Computed values

formula	symmetry	system	method	remark	smallest-magnitude principal value of the ²⁹Si hyperfine tensor [MHz]	²⁹Si A-tensor principal component of second-largest magnitude [MHz]	silicon-29 hyperfine interaction along the principal axis of strongest coupling [MHz]
diamond cubic Si	No. 227	substitutional Tl, charge 0, spin 1/2, about C3v symmetry, nucleus: Si with 4 Si at 2.35 to 2.36 Å, 3.71 Å from the atom with the most spin, mean of 3 alike	HSE	probably depends on the cell's size; the isotropic part lacks core polarization	-4.24	-4.62	-19.0